DFT results

compound, space group, system, theory, result
hexagonal Nb2NiC, "P6_3/mmc, #194", -, r2SCAN, heat of formation -0.31 eV per atom
monoclinic CaO6, "C2/m, #12", -, r2SCAN, "theoretical smallest direct band-gap energy Eg,dir 1.69 eV"
RbTlMgF6, Imma, no spin, r2SCAN, heat of formation -2.85 eV per atom
hexagonal SrH2, "P6_3/mmc, #194", -, AFQMC on cohesion (against r2SCAN), auxiliary-field quantum Monte Carlo correction to the cohesive energy -0.06 eV per atom